Q: What does the study of doping limits (r²SCAN, against HSE06's band edges) give for scandium molybdenum oxide (Sc₂MoO₆) (P4₂/mnm, No. 136)?
A: The n-type doping limit (E_CBM − EF) is 0.038 eV and the p-type dopability limit above the valence band edge is 1.80 eV.

Q: What does HSE06+D3 give for MgSb₂Te₄ (R3̄m, No. 166)?
A: The theoretical minimum direct band gap is 0.55 eV, the theoretical Eg^SOC is 0.16 eV, the mass per unit volume is 6.39 g/cc and the energy relative to competing phases is 14 meV per atom.

Task: estimate the r²SCAN result for lanthanum magnesium ruthenium oxide (La₂MgRuO₆) (R3̄, No. 148).
Answer: heat of formation -2.9 eV per atom

Q: What does r²SCAN give for CuInTeS (Cc, No. 9)?
A: The mass per unit volume is 5.53 g/cc, the energy relative to competing phases is 26 meV per atom and the cohesive energy of the solid is 3.36 eV per atom.

Q: What does r²SCAN give for a (100) slab of TaNb₆Au intermetallic (Pm3̄, No. 200)?
A: The surface energy σ is 2.4 J m⁻².

Q: What does the study of doping limits (r²SCAN+rVV10, against HSE06's band edges) give for zirconium tin selenide (ZrSn₂Se₄) (Pbam, No. 55)?
A: The n-type doping limit (E_CBM − EF) is 0.182 eV and the p-type dopability limit above the valence band edge is -0.41 eV.

Task: estimate the r²SCAN result for a dilute Li solute in FeB-type HfSi (Pnma).
Answer: solution energy of Li 0.45 eV, lithium solution energy E_sol at saturation 0.86 eV, ΔV per Li atom -0.4 Å^3 and binding energy Eb of the Li–vacancy pair 0.14 eV

Q: What does r²SCANh give for La₂₄In₇BO₄₈ (Cm, No. 8)?
A: The theoretical bandgap energy is 3.8 eV.

Q: What does r²SCAN give for Ni₁₃Pt₂ intermetallic (P1̄, No. 2)?
A: The elastic shear modulus is 84 GPa and the Young's modulus (Y) is 222 GPa.

Q: What does an optimally tuned hybrid with spin-orbit coupling give for AgBO2 (Cc)?
A: The theoretical bandgap energy is 4.6 eV.

Task: estimate the r²SCAN result for Ba3AlAs3 (Cmce).
Answer: mass per unit volume 4.78 g/cc, energy relative to competing phases -47 meV per atom and cohesive energy of the solid 3.90 eV per atom
Measurements on it find a density of 4.87 g/cm³ (orthorhombic, 200 K, from X-ray cell).

Task: estimate the r²SCAN+rVV10 result for rubidium mercury selenide (Rb₂HgSe₂) (Pbam, No. 55).
Answer: heat of formation -1.0 eV per atom